[r²SCAN+rVV10] K₂NaAlSb₂ (space group Ibam): unsigned quadrupole coupling constant (QCC) of Na = 1.87 MHz, highest pure quadrupole resonance frequency of sodium = 0.943 MHz, electric field gradient Vzz at Al = 0.32 ×10²¹ V/m², EFG asymmetry parameter η at the Al site = 0.64, unsigned quadrupole coupling constant (QCC) of Al = 1.14 MHz, highest pure quadrupole resonance frequency of aluminum = 0.320 MHz
[DFT-r2SCAN] CuAu₆Ge (space group I4/mmm): unsigned quadrupole coupling constant (QCC) of Ge = 4.72 MHz, highest pure quadrupole resonance frequency of germanium = 0.787 MHz